Simulation summary

tetragonal LiCuSc2S4 (I-42m)
functional: PBEsol
CBM effective mass: 1.28 m₀

B2 CoFe (Pm-3m), -1% biaxial strain in the (111) plane
functional: LAK
calculated electronic band gap: 0.00 eV
experimental value: unstrained CoFe (phase not stated): band gap = 0 eV (metallic, no gap)

orthorhombic Mo2CuB2 (Immm)
functional: PBEsol
bulk modulus K: 296 GPa

TaVMoRu (F-43m)
functional: PBEsol
remark: doubtful
⟨vF⟩: 3.062 10⁵ m/s

tetragonal Ti2Pt2GeSi (P-4m2), under biaxial strain of +2.4% in the (001) plane
functional: TPSS
calculated electronic band gap: 0.74 eV

Pb5SSe3Te (I4mm), -2.25% uniaxial strain along [001], other dimensions held
functional: HSE06
mean distance to the closest neighbouring atom: 2.982 Å
min. Te–1NN distance: 3.113 Å
longest Te bond length in the first coordination shell: 3.225 Å

orthorhombic SbGaO3 (Pcca)
functional: WC
calculated electronic band gap: 1.55 eV

orthorhombic HfTaNbC2 (Imm2), under biaxial strain of +1% in the (001) plane
functional: MACE-MPA-0 (machine-learned potential)
ΔE vs. the undeformed cell: 3.706 meV atom⁻¹
mean biaxial stress (tension positive): 4.234 GPa

TiNi2B2 (I4/mmm)
functional: LDA
remark: doubtful: it includes the strain energy of another functional's geometry
E_form: -0.69 eV per atom

monoclinic YSeO3F (P21/m), -1.5% axial strain in the [100] direction
functional: r2SCAN
longest Y bond length in the first coordination shell: 2.403 Å
average transverse strain: 0.374 %

BaAl2Si2 (I4/mmm)
functional: HSE06
calculated electronic band gap: 0.00 eV

8H-zinc(II) sulfide
functional: PBEsol
wavenumber of the lowest-lying optical phonon at the Brillouin zone centre (negative if imaginary): 33.23 cm⁻¹
mean phonon thermal conductivity κph at a temperature of 300 K: 29.86 W/(m·K)
phonon thermal conductivity κph in the plane normal to c at 300 K: 31.29 W/(m·K)
lattice contribution to the c-axis thermal conductivity at 300 K: 27.01 W/(m·K)
mean phonon thermal conductivity κph at 300 K, excluding phonon-isotope scattering: 33.21 W/(m·K)
experimental value: ZnS (F-43m): thermal conductivity = 27.2 W/(m K) (298 K, multispectral-grade CVD); ZnS (phase not stated): thermal conductivity = 0.27 W/(cm K) (300 K, pulse method); ZnS (wurtzite, P63mc): thermal conductivity = 27 W/(m K) (in the basal plane)